Compound, System, Theory, Remark, Result
clean Ru(0001) surface, "surface Ru atom (bonded to 9 Ru, and to Hf of the adsorbate; 0.1 Å below the adsorbate-free surface's top heavy atom) beside intact adsorbed Hf(OtBu)4, surface coverage 0.63 nm⁻²", r2SCAN ΔSCF on r2SCAN+rVV10 geometries, "its lab check passed, but had no case like this", Ru 3d5/2 core-level binding energy relative to E_F (calibrated against one experimental peak) 279.50 eV; ΔE_B(Ru 3d5/2) relative to the substrate line -0.49 eV; ΔBE_initial(Ru 3d5/2) vs. substrate peak -0.54 eV; final-state contribution to the Ru 3d5/2 core-level shift relative to the substrate peak 0.05 eV
clean W(110) surface, "Ru atom (bonded to 5 C, and to 2 W of the surface) of intact adsorbed tricarbonyl(1,3-cyclohexadiene)ruthenium, surface coverage 0.88 nm⁻²", r2SCAN ΔSCF on r2SCAN+rVV10 geometries, "its lab check passed, but had no case like this; partly dissociated, with a bond stretched by over 18%; its calibration, in a metal, may not carry over; less sure for a transition metal in a compound", Ru 3d5/2 core-level binding energy relative to E_F (calibrated against one experimental peak) 280.20 eV